Computed values

PBEsol+DMFT predicts that GaCuMn2 in #216 has a largest local d moment surviving at long times in the paramagnet of 2.849 μ_B and a largest instantaneous d-shell moment m_inst of 3.185 μ_B.
PBEsol predicts that ordered ZrTaSi0.25Ge0.75 in #6 (lattice parameters set to Zr4Mo4SiGe3 values) has an incompressibility of 212 GPa.
OFR2 predicts that BiSnIn in #62 ((010) in-plane biaxial strain of +0.5%) has an average DOS within approximately ±0.4 eV of the Fermi level of 0.547 states/eV per atom.
PBE+U predicts that CoNiF5 in C2/c has a formation energy per atom of -2.21 eV/atom.
DD-r²SCANH gives ordered Ga0.5Al0.5Se in #187 ((0001) in-plane biaxial strain of -2%) a computed smallest direct gap of 3.261 eV and a median ħω of optical transitions of 6.459 eV.
r²SCAN predicts that Al2SrP2 in #194 has a c13 of 33.80 GPa, a c33 of 139.6 GPa, a c44 of 46.24 GPa, a Poisson's ratio from the Hill-averaged bulk and shear moduli of 0.212, a longitudinal sound speed in the polycrystalline material of 6.756 km/s and a S-wave velocity of the polycrystalline material of 4.083 km/s.
r²SCAN predicts that Ga4Ni2CoCa in #166 ((10-10) in-plane biaxial strain of +0.75%) has a cell parameter a of 3.993 Å, a length of lattice vector c of 27.19 Å, a density of 6.531 g/cm^3, a mean nearest-neighbor separation of 2.518 Å, a d_min(Co–first shell) of 2.471 Å and a maximum distance from Co to its first-shell neighbors of 2.487 Å.
MACE-MPA-0 (machine-learned potential) gives Pb2TiTaO6 in P4/mmm a lowest optical-branch frequency at the BZ center (negative for an imaginary mode) of -36.30 cm-1.
r²SCAN gives Ni2PbGa2 in P63/mmc a formation energy per atom of -0.12 eV/atom.
HSE06 gives fergusonite LuNbO4 in C2/c a computed smallest direct gap of 5.322 eV.
r²SCAN predicts that Al3Zn3Zr2 in #47 ((100) in-plane biaxial strain of -0.75%) has a cell parameter a of 4.068 Å, a b-axis length of 4.046 Å, a length of lattice vector c of 7.984 Å, a density of 5.806 g/cm^3, a mean nearest-neighbor separation of 2.835 Å and a d_min(Zn–first shell) of 2.831 Å.
LDA+U predicts that AgTa2O6 in #2 (remark: doubtful: a missing or small moment may come from starting with too little spin, or none) has a computed energy band gap of 0.00 eV.
r²SCAN gives Ga2PdCo2IrMn2 in #42 a density of 10.43 g/cm^3, a mean nearest-neighbor separation of 2.555 Å, a cell parameter a of 8.447 Å, a b-axis length of 8.471 Å and a length of lattice vector c of 11.85 Å.
rigid-ion Morse (force field) predicts that TiSiO4 in #47 ((001) in-plane biaxial strain of -1%) has a V/N of 9.3 Å3/atom.
r²SCAN+SOC predicts that MoV5 in #164 has an average DOS within approximately ±0.2 eV of the Fermi level of 1.404 states/eV per atom.
LAK gives CuNb in #123 an average DOS within approximately ±0.2 eV of the Fermi level of 0.894 states/eV per atom and a Fermi velocity averaged over the Fermi surface of 4.831 10⁵ m/s.
Stillinger-Weber (force field) gives ordered Cd0.5Hg0.5S0.25Te0.75 in #156 ((0001) in-plane biaxial strain of +1%) a strain energy E_s of 1.677 meV per atom and a half-trace of the in-plane stress tensor (compression negative) of 0.847 GPa.
HSE06 predicts that ordered Cs0.5K0.5CuC2 in #123 ((001) in-plane biaxial strain of +1.5%) has a computed energy band gap of 3.10 eV.
HSE12s gives Co3NbB2 in #191 a lowest optical-branch frequency at the BZ center (negative for an imaginary mode) of 125.0 cm-1.
PBEsol gives Co2Pt3Mn in #25 a density of 15.78 g/cm^3, a mean nearest-neighbor separation of 2.534 Å, a cell parameter a of 2.681 Å, a b-axis length of 4.122 Å, a length of lattice vector c of 7.216 Å and an average distance from the Pt site to its 8 nearest neighbors of 2.628 Å.
AM05 gives Zn5HgS5Se in #156 a lowest photon energy hν with α ≥ 10 μm⁻¹ of 2.952 eV, a reflectivity at 589 nm of 22.96 %, a n at 589 nm of 2.818, an extinction coefficient k at 589 nm of 0.232, a n at 193 nm of 2.507 and an extinction coefficient k at 193 nm of 1.860.
PBEsol+DMFT predicts that AgTlMnTe2 in F222 (at 0.5 GPa) has a largest local d moment surviving at long times in the paramagnet of 4.777 μ_B and a largest instantaneous d-shell moment m_inst of 4.801 μ_B.
MACE-MPA-0+D3(BJ) (machine-learned potential) gives UO2Br in #63 (uniaxial strain ε = +2.4% along [100]) a strain energy E_s of 11.67 meV per atom and a uniaxial stress σ (positive in tension) of 7.446 GPa.
B1WC gives HfSSe in #12 a computed energy band gap of 1.45 eV.